First-principles data

TiF4/a-Al2O3 with 7.2 surface OH groups per nm², molecular adsorbate, areal density 0.90 nm⁻² by ωB97M-V//r2SCAN+rVV10 (remark: not checked against measurements; partly dissociated, with a bond stretched by over 18%; one small patch, and a learned potential made the glass; the surface is metastable, as it has a lower form; a bond of the surface opens) => adsorption energy (negative if bound) -1.78 eV